[PBEsol] cubic zinc telluride: distance from Zn to Te (the 4 nearest Te) = 2.63 Å, stretching force constant between Zn and Te (the 4 nearest Te) = 3.7 eV/Å²